hafnium oxide, knocked-on oxygen atom, monoclinic baddeleyite structure, axes a < b < c, β = 99°, bonded to 3 Hf, 192-atom cell at 0 K, kicked along [-1 -0.35 0.36], 68° from pointing at a bonded neighbour, on a line that passes 0.8 Å from the Hf atom 3.5 Å ahead by r2SCAN molecular dynamics (remark: this method missed its lab check in oxides; from the kinematics of one head-on collision with a free atom) => threshold Xe ion energy for any lasting displacement damage 88.3 eV, electron beam energy threshold for any lasting displacement damage 207 keV
hexagonal aluminum nitride [P63mc], knocked-on aluminum atom, wurtzite structure, bonded to 4 N, 192-atom cell at 0 K, kicked along [-0.7 1 -0.3 0.12], 50° from pointing at a bonded neighbour, on a line that passes 0.8 Å from the Al atom 3.0 Å ahead by r2SCAN molecular dynamics (remark: not checked against measurements; from the kinematics of one head-on collision with a free atom) => threshold Xe ion energy for any lasting displacement damage 66.1 eV, electron beam energy threshold for any lasting displacement damage 344 keV